Computed values

Crystal & Case & Theory & Remark & ⁷¹Ga quadrupole coupling C_Q (eQV_zz/h) [MHz] \\
\hline
InGaZnO$_4$ (amorphous, quench rate = 270 K/ps) & Ga atom (bonded to 4 O at 1.81 to 1.89 Å), non-defective cell, melt-quench realization 7 & HSE06 on r2SCAN geometries & such values missed their lab check; a learned potential made the glass & 17.2 \\